Simulation summary

| formula | space group | theory | net magnetization [μ_B/atom] |
|---|---|---|---|
| Cs$_2$PdAu$_2$(CN)$_4$ | #2 | r²SCANh | 0.00 |
| HfF3 | Pm-3m | r²SCAN+rVV10 | 0.23 |
| (SCl$_3$)(PCl$_6$) | #143 | r²SCAN+D4 | 0.00 |
| CsCu$_2$GaSe$_3$ | #40 | r²SCAN+rVV10 | 0.00 |
| BaHPO$_4$·H$_2$O | #4 | r²SCAN+rVV10 | 0.00 |
| Ba$_3$BiMn$_3$N$_3$ | #69 | r²SCAN | 0.00 |
| LiCo$_2$O$_4$ spinel | - | r²SCAN | 0.14 |
| Cs$_2$CrI$_3$Br | #42 | r²SCAN+U | 0.00 |